rev-vdW-DF2 gives Sc in place of one Ti atom 4.0 Å below the Al-terminated Al3Ti(110) surface a signed vertical distance of Sc above the clean slab's top atoms of -3.95 Å, a Sc offset from the lattice site of 0.07 Å, a shortest d(Sc–Al) of 2.76 Å, a partial charge on Sc from Bader analysis of 1.12 e and a maximum host-atom displacement of 0.18 Å.
rev-vdW-DF2 gives Sc in place of one Ir atom 4.6 Å below the stepped Ir(211) surface a signed vertical distance of Sc above the clean slab's top atoms of -4.58 Å, a Sc offset from the lattice site of 0.02 Å, a shortest d(Sc–Ir) of 2.73 Å, a partial charge on Sc from Bader analysis of 1.45 e and a maximum host-atom displacement of 0.06 Å.
rev-vdW-DF2 gives one Sc dopant at a first-layer Mo lattice site of the Mo(100) slab (remark: run without spin, though it may be magnetic) a signed vertical distance of Sc above the clean slab's top atoms of 0.42 Å, a Sc offset from the lattice site of 0.50 Å, a shortest d(Sc–Mo) of 2.87 Å, a partial charge on Sc from Bader analysis of 1.19 e and a maximum host-atom displacement of 0.17 Å.
rev-vdW-DF2 predicts that Sc_Zr in ZrSi<sub>2</sub>(021) (Si-terminated, site depth 1.1 Å) (axes labelled so that c < a < b) has a signed vertical distance of Sc above the clean slab's top atoms of -0.97 Å, a Sc offset from the lattice site of 0.12 Å, a shortest d(Sc–Si) of 2.73 Å, a partial charge on Sc from Bader analysis of 1.39 e and a maximum host-atom displacement of 0.05 Å.
rev-vdW-DF2 predicts that the NiSi(111) slab with one Sc atom substituted at the Ni site 4.0 Å below its Ni/Si-terminated surface (axes chosen so that b < a < c) (remark: metastable, as a structure with a displaced host atom lies lower) has a signed vertical distance of Sc above the clean slab's top atoms of -3.71 Å, a Sc offset from the lattice site of 0.41 Å, a shortest d(Sc–Si) of 2.52 Å, a shortest d(Sc–Ni) of 2.62 Å, a partial charge on Sc from Bader analysis of 1.26 e and a maximum host-atom displacement of 0.46 Å.